Computed values

At the HSE06 hybrid DFT level, N on P's site next to interstitial H in zinc-blende GaP [F-43m] (charge 0, spin 1/2, about C3v symmetry, nucleus: P with 4 Ga at 2.35 to 2.36 Å, 5.81 Å from the atom with the most spin, mean of 3 alike) (remark: the isotropic part lacks core polarization) shows a principal ³¹P hyperfine value (smallest in size) of 49.6 MHz, a principal ³¹P hyperfine value (middle in size) of 50.5 MHz and a principal ³¹P hyperfine value (largest in size) of 67.4 MHz.